DFT results

PSe (space group C2/m) was studied in r²SCAN+rVV10, where its calculated minimum direct energy gap equals 1.03 eV. Within HSE06, Tl₂PO₃ (space group Pbca) is found to have a calculated minimum direct energy gap of 3.62 eV, a calculated SOC-corrected band gap of 3.32 eV and a calculated spin-orbit-corrected direct band-gap energy of 3.47 eV. RbAuF₆ (space group R3̄m) was studied in HSE06, where its calculated minimum direct energy gap equals 4.48 eV, its calculated SOC-corrected band gap equals 4.44 eV and its calculated spin-orbit-corrected direct band-gap energy equals 4.45 eV. antifluorite K2PtCl6 (space group Fm-3m) was studied in GW (G0W0@r²SCAN), where its calculated minimum direct energy gap equals 4.18 eV, its QP renormalization factor Z_VBM equals 0.77, its QP weight at the CBM equals 0.79, its calculated SOC-corrected band gap equals 4.05 eV and its calculated spin-orbit-corrected direct band-gap energy equals 4.05 eV. CaZnNiF6 (space group P42nm) was studied in HSE06, where its calculated minimum direct energy gap equals 6.48 eV. Sr₂NbMoO₆ (space group Fm3̄m) was studied in r²SCAN+U, where its calculated minimum direct energy gap equals 1.75 eV. K₂PbCoCl₆ (space group P1̄) was studied in HSE06, where its calculated minimum direct energy gap equals 3.82 eV and its calculated SOC-corrected band gap equals 3.64 eV. Within HSE06, C₈H₆FNO (space group P2₁) is found to have a calculated minimum direct energy gap of 4.25 eV and a calculated SOC-corrected band gap of 4.05 eV. Within HSE06, SrMgSn(PO₄)₂ (space group P1̄) is found to have a calculated minimum direct energy gap of 4.63 eV, a calculated SOC-corrected band gap of 4.61 eV and a calculated spin-orbit-corrected direct band-gap energy of 4.61 eV. SrGaMoO5 (space group C2/c) was studied in HSE06, where its calculated minimum direct energy gap equals 1.62 eV. Li6NiO4 (space group Pmmn) was studied in HSE06, where its calculated minimum direct energy gap equals 3.99 eV. Within HSE06, Cs₂SBr₆ (space group Fm3̄m) is found to have a calculated minimum direct energy gap of 2.46 eV and a calculated SOC-corrected band gap of 2.08 eV. Hg3RuO2F6 (space group P-3m1) was studied in r²SCAN+rVV10, where its calculated minimum direct energy gap equals 0.65 eV and its calculated SOC-corrected band gap equals 0.08 eV. AgPb(CO3)2 (space group C2/c) was studied in HSE06, where its calculated minimum direct energy gap equals 1.49 eV and its calculated SOC-corrected band gap equals 1.34 eV. C24H34CoN2O10 (space group P-1) was studied in r²SCAN+rVV10, where its calculated minimum direct energy gap equals 1.76 eV. V(SO₄)₂ (vanadium(IV) sulfate) (space group P1) was studied in HSE06, where its calculated minimum direct energy gap equals 2.42 eV.